Calculated properties

We ran r²SCAN+U on NiAlW2O8 (P1) and found that its volumetric mass density is 7.79 g cm⁻³ and its energy relative to competing phases is 48 meV atom⁻¹.
When ZnIn2SnP4 (I-4) is calculated with r²SCAN, without spin-orbit coupling, averaged at 300 K, over all directions, the direction-averaged hole mass is 0.45 m₀.